Simulation summary

Q: What does PBEsol give for the (001) surface of Pt5Ge2 (C2/c) (11.1 Å film)?
A: The density of states within about 0.2 eV of the Fermi level is 0.515 states/eV per atom.

Q: What does BLYP give for Ag3CuZn12 (P4/mmm)?
A: The density of states within about 0.4 eV of the Fermi level is 0.293 states/eV per atom.

Task: estimate the r2SCAN result for a tetragonal CoNi$_{5}$(101) slab (P4/mmm) (9.5 Å thick layer).
Answer: work function 4.42 eV

Q: What does r2SCAN give for a neutral Au vacancy in Ba2AuInO4 (P4/mmm) (32-atom cell)?
A: The mean outward shift of the defect site's first shell of neighbours is 0.118 Å and the largest shift of a host atom is 0.118 Å.

Task: estimate the PET-OMat-S (machine-learned potential) result for monoclinic Ag$_{4}$SiGeTe$_{6}$ (Cm).
Answer: volume 31.8 Å³ per atom

Task: estimate the HSE06 result for an orthorhombic Au$_{6}$Ag$_{5}$Ge(001) slab (Immm) (12.2 Å thick layer) (remark: doubtful: the k-mesh, or the interpolation on it, may be too coarse).
Answer: work function 4.54 eV

Q: What does LDA give for Sn replacing Al in tetragonal ScAl$_{2}$Si (P4/mmm) (1 of 16 replaced) (remark: doubtful: it includes the strain energy of another functional's geometry)?
A: The substitution energy is 0.60 eV.

Task: estimate the PBEsol result for Cl replacing S in tetragonal In$_{2}$S$_{2}$Te (I4$_{1}$md) (1 of 12 replaced).
Answer: lattice constant a 7.570 Å, lattice constant c 10.90 Å, mean distance from the doped site to its 3 nearest neighbours 2.808 Å and change in volume per atom 0.373 %

Q: What does mTASK give for orthorhombic AuAgCu$_{2}$ (Pmmm)?
A: The density of states within about 0.2 eV of the Fermi level is 0.247 states/eV per atom and the mean Fermi velocity is 11.56 10⁵ m/s.

Q: What does r2SCAN give for a neutral Rh vacancy (site 1 of 2) in MgWRh6 (P4/mmm) (32-atom cell, from the pure elements)?
A: The formation energy is 2.42 eV.

Q: What does AM05 give for Re substituting for Nb in A15 Nb3Al (Pm-3n) (1 in 24)?
A: The density of states within about 0.4 eV of the Fermi level is 1.201 states/eV per atom.

Q: What does PBEsol give for Cu replacing Ni in β1-Ni$_{3}$Si (1 of 24 replaced)?
A: The density of states within about 0.4 eV of the Fermi level is 0.531 states/eV per atom.